Calculated properties

Cr3 Ru1 V2 (No. 166) (cell parameters taken from Ta$_2$Cr$_3$Ru) was studied in r²SCAN+SOC, where its density of states within about 0.2 eV of the Fermi energy equals 1.223 states/eV per atom, its largest local spin magnetic moment μ$_{spin}$ equals 1.326 μB and its maximum absolute local orbital moment equals 0.038 μB. Within DFT (PBEsol), CsRbCaFeH6 (P3m1) (remark: without LO-TO splitting) is found to have a highest phonon wavenumber at q = 0 (without LO–TO splitting) of 1553 1/cm. Pd6 Sb1 Si1 (No. 123) (cell parameters taken from Ni$_6$SiSb) was studied in r2SCAN meta-GGA, where its density of states within about 0.2 eV of the Fermi energy equals 0.235 states/eV per atom. Within DFT (PBEsol), As1 Ga1 In4 Sb4 (No. 119) is found to have a mean atomic volume of 32 Å^3/atom. Hg1 Pb2 Sn1 Te4 (No. 10) was studied in DFT (PBEsol), where its density of states within about 0.2 eV of the Fermi energy equals 0.255 states/eV per atom, its G$_{VRH}$ equals 15.86 GPa, its Young's modulus (Voigt–Reuss–Hill average) equals 42.80 GPa, its Poisson's ratio (Voigt–Reuss–Hill average) equals 0.349, its polycrystalline longitudinal elastic wave velocity v$_l$ equals 2.875 km s⁻¹ and its polycrystalline transverse sound velocity equals 1.383 km s⁻¹. Within DFT-LDA, C1 V2 (No. 164) (-1% (11-20) biaxial strain) is found to have a density of states within about 0.2 eV of the Fermi energy of 0.573 states/eV per atom, an average Fermi velocity of 2.150 10⁵ m/s, a strain energy of 3.493 meV/atom and an average in-plane normal stress (+ tensile, − compressive) of -5.402 GPa. Cd1 O3 Zn2 (No. 156) (+0.75% (10-10) biaxial strain) was studied in revPBE0, where its calculated E$_g$^dir equals 1.843 eV. CsCl-type SrO (at 10 GPa) was studied in DFT-LDA, where its harmonic average of the effective mass of holes over crystal directions equals 0.738 m_0. S4 Se2 Sn2 Zr1 (No. 12) was studied in MS0 (remark: doubtful: it includes the strain energy of another functional's geometry), where its enthalpy of formation equals -0.7 eV/atom. Within DFT (PBEsol), Nb2 O7 Sr2 (No. 12) (remark: doubtful) is found to have an average electron effective mass of 1.96 m_0. Within MACE-MPA-0 (machine-learned potential), Pd3 Pt1 Te6 (No. 160) is found to have a C$_{44}$ of 13.60 GPa, a Poisson's ratio (Voigt–Reuss–Hill average) of 0.340, a polycrystalline longitudinal elastic wave velocity v$_l$ of 2.671 km s⁻¹, a polycrystalline transverse sound velocity of 1.315 km s⁻¹ and a Θ$_D$ (elastic) of 150.8 K. Within r2SCAN meta-GGA, Au2 In4 Pd1 (No. 166) is found to have a mean atomic volume of 22 Å^3/atom. Al1 Cd3 Ni4 (No. 139) (cell parameters taken from Pd$_4$Cd$_3$Al) was studied in MACE-MPA-0 (machine-learned potential), where its G$_{VRH}$ equals 21.90 GPa, its Young's modulus (Voigt–Reuss–Hill average) equals 57.32 GPa, its C$_{11}$ equals 83.55 GPa, its C$_{12}$ equals 19.73 GPa, its C$_{13}$ equals 45.14 GPa and its C$_{33}$ equals 62.56 GPa. Within N12-SX, Ga1 In5 Se6 (No. 8) ((001) plane strained biaxially by +2%, remaining dimensions unchanged) is found to have a calculated E$_g$^dir of 0.984 eV. Pt8 Sn1 (No. 139) was studied in DFT (PBEsol), where its density of states within about 0.2 eV of the Fermi energy equals 0.990 states/eV per atom. Fe1 Mn4 Ni4 Pt1 (No. 99) (+0.8% (001) biaxial strain) was studied in HSE06 hybrid DFT, where its net magnetic moment μ equals 2.3 Bohr magnetons per atom.